When InSnTe (space group R3̄m) is calculated with r2SCAN, the bulk modulus K is 20 GPa. We ran r²SCAN+rVV10 on Na₂BaSi₄ (space group Ima2) and found that its bulk modulus K is 30 GPa. When hexagonal NbB₂ is calculated with r²SCAN+rVV10, the bulk modulus K is 300 GPa. We ran r2SCAN on CoAl₆Ge₂ (space group P6̄2m) and found that its bulk modulus K is 95 GPa.